Computed values

* Ti3Re2Ag (space group #123): r2SCAN meta-GGA shear elastic modulus 63 GPa, E-modulus 169 GPa